Computed values

## Ti₃Mo (Immm), in the V₃Mo lattice
HISS results
DOS near EF (about ±0.2 eV): 0.901 states/eV per atom
Fermi velocity averaged over the Fermi surface: 3.936 10⁵ m/s

## LaRhZnGe₂ (I-4m2)
DFT (r2SCAN) results
DOS near EF (about ±0.2 eV): 0.494 states/eV per atom
direction-averaged ωp: 3.684 eV
in-plane Drude plasma frequency: 3.487 eV
c-axis Drude plasma frequency: 4.049 eV
orientation-averaged ρλ product: 17.82 10⁻¹⁶ Ω m²
ρλ figure of merit for basal-plane transport: 20.50 10⁻¹⁶ Ω m²

## Ta₂WReP₄ (P-6m2)
hybrid DFT (HSE06) results
DOS near EF (about ±0.2 eV): 0.374 states/eV per atom

## Ta₃Nb₅Au₂ (Amm2), pressurized to 2 GPa
hybrid DFT (HSE06) results
DOS near EF (about ±0.2 eV): 0.698 states/eV per atom

## L12 TiPd₃ (Pm-3m), under biaxial strain of -1% in the (001) plane
DFT (PBEsol) results
DOS near EF (about ±0.2 eV): 0.535 states/eV per atom
Fermi velocity averaged over the Fermi surface: 2.121 10⁵ m/s
strain energy per atom: 2.706 meV atom⁻¹
average of the two in-plane principal stresses (tension taken as positive): -3.120 GPa

## ScNi (Pm-3m)
PBEsol+SOC results
DOS near EF (about ±0.2 eV): 0.670 states/eV per atom
Fermi velocity averaged over the Fermi surface: 5.834 10⁵ m/s

## CaMgIn (P4/nmm)
DFT (PBEsol) results
DOS near EF (about ±0.2 eV): 0.443 states/eV per atom

## Au₂P₂Se₃O (Cm)
rVV10 results
DOS near EF (about ±0.2 eV): 0.292 states/eV per atom
G_VRH: 12.26 GPa
aggregate Young's modulus Y (VRH): 32.90 GPa
Hill-averaged Poisson ratio: 0.341
polycrystalline P-wave velocity: 2.812 km/s
isotropic aggregate VS: 1.380 km/s

## Ti3AlC (Pm-3m)
DFT (PBEsol) results
DOS near EF (about ±0.2 eV): 0.586 states/eV per atom

## PdWP₂ (P6₃/mmc)
DFT (r2SCAN) results
DOS near EF (about ±0.2 eV): 0.213 states/eV per atom

## Sc2O2Te (P-3m1)
DFT-LDA results
DOS near EF (about ±0.2 eV): 0.139 states/eV per atom

## MnCo₃Ga₄ (P4/mmm)
DFT (PBEsol) results
DOS near EF (about ±0.2 eV): 0.435 states/eV per atom
spin polarisation near the Fermi level: 0.34 %
maximum spin magnetic moment on a single atom: 2.365 μ_B